Q: What does r²SCAN give for Be6NiZn (R-3m)?
A: The cell parameter a is 3.677 Å and the lattice parameter c is 18.18 Å.

Task: estimate the r2SCAN+SOC result for LaMo2Si2C (P4/mmm).
Answer: density of electronic states g(E) within roughly 0.4 eV on either side of the Fermi level 0.469 states/eV per atom

Task: estimate the PBEsol result for a Cl_N center (site 2 of 2) in Nb8CN3 (P-3m1) (substitution level 1/12).
Answer: density of electronic states g(E) within roughly 0.4 eV on either side of the Fermi level 0.461 states/eV per atom

Task: estimate the r2SCAN+SOC result for the (001) surface of Ca8PtIn2 (C2/m) (20.2 Å film).
Answer: E_vac − EF 2.94 eV

Q: What does PBEsol give for CaAuBiSe3 (010) (P2_1/m) (8.1-Å-thick slab)?
A: The mean nearest-neighbour distance is 2.638 Å, the geometric slab thickness excluding atomic radii is 7.492 Å and the minimum distance between any two atoms is 2.469 Å.

Q: What does PBEsol+SOC give for Cs4RhO4 (010) (C2/m) (9.9-Å-thick slab) (remark: doubtful)?
A: The maximum local spin moment is 1.467 μB and the magnitude of the largest atomic orbital magnetic moment is 0.061 μB.

Q: What does r²SCAN give for Li2TeF6 (10-11) (P-31m) (9.6-Å-thick slab)?
A: The valence band maximum below the vacuum level is 7.38 eV.

Task: estimate the LDA result for Ga5Al7 (C2/m).
Answer: density of electronic states g(E) within roughly 0.4 eV on either side of the Fermi level 0.385 states/eV per atom